We ran r²SCAN+D3(BJ)-ATM on a neutral P-on-As antisite (site 1 of 2) in In₈PAs₆Sb (space group No. 42) (32-site supercell, all Δμ = 0 relative to the elemental phases) (remark: doubtful: it includes the strain energy of another functional's geometry) and found that its energy of formation is 0.09 eV.
We ran DFT (LDA) on a neutral Ge monovacancy (site 7 of 9) in Ge₉Si₂C (space group No. 156) (48-site supercell, all Δμ = 0 relative to the elemental phases) (remark: doubtful: it includes the strain energy of another functional's geometry) and found that its energy of formation is 2.02 eV.
When a neutral Mn monovacancy in Ta₂Mn (space group No. 139) (in the tantalum-rich limit, using a cell of 27 atoms) is calculated with DFT-r2SCAN, the energy of formation is 1.89 eV.
When a neutral Si-on-C antisite (site 6 of 7) in Si₅C₇ (space group No. 25) (in the silicon-rich limit, using a cell of 48 atoms) is calculated with SevenNet-0 (machine-learned potential) (remark: doubtful: it relaxed to a cell whose proportions differ from the given one's by over 8%), the energy of formation is 0.67 eV.